Simulation summary

According to RPBE, interstitial B at the metastable form of the coincidence interface of C54 TiSi2(001) with N-terminated wurtzite AlN(000-1) (one solute atom per 0.79 nm², matched at 4:9 surface cells, rotated by 0.1°, AlN strained by 2.5% and 1.9%, with a the shortest axis and c the longest) (remark: not checked against measurements; an idealized interface, with no sites tried inside the AlN; the clean interface may be only metastable) has a segregation energy at the most stable site, relative to an interstitial site in bulk TiSi2 (negative = favourable) of -1.01 eV.